* tetragonal ZnInGaP4H4 (P-421m): HSE06 (remark: or more) m_h* in the heaviest direction (HSE06) 50 m_0